Computed values

Compound, Symmetry, System, Theory, Result
La2NiPdZn intermetallic, Imm2, -, OFR2, N(E) within ~0.2 eV of EF 0.798 states/eV per atom
Sr2CdZnO2S2, P3m1, -, HSEsol, Debye temperature from elastic wave velocities 316.5 K
palladium nickel fluoride PdNiF6, R-3, ↑↓↑↓ spin order, r2SCAN0, largest local spin magnetic moment μ_spin 1.792 μ_B; relative energy E_rel (ferromagnetic start = 0) 1.500 meV per Ni atom
Mo3Se4Te2, P3m1, -, HSE06+D3(BJ), calculated smallest valence-to-conduction band gap at the same k-point 1.010 eV
RhCo3Ni2Ga6 intermetallic, I4/mmm, -, SevenNet-0 (machine-learned potential), volume 12.5 A^3/atom
VMo5Sn2 intermetallic, P-4m2, -, r2SCAN+rVV10, N(E) within ~0.2 eV of EF 0.561 states/eV per atom
plutonium iridium boride PuIr3B2, P6/mmm, -, MACE-MPA-0 (machine-learned potential), "second-order elastic constant C44 150.4 GPa; ν_VRH 0.286; speed of sound (longitudinal, polycrystalline) 5.183 km/s; transverse acoustic velocity vT in polycrystalline form 2.836 km/s; Debye temperature from elastic wave velocities 394.5 K"
Ta2MoS4Se2, P3m1, -, HSE06+D3(BJ), calculated band gap 0.00 eV